Calculated properties

perovskite SrTiO3 with 2 Na for Sr and 2 Ta for Ti in 8 formula units, one quasi-random cell, stress-free by GGA-PBEsol (remark: not checked against measurements) => energy relative to 0.75 perovskite SrTiO3 + 0.25 perovskite NaTaO3 43.8 meV per formula unit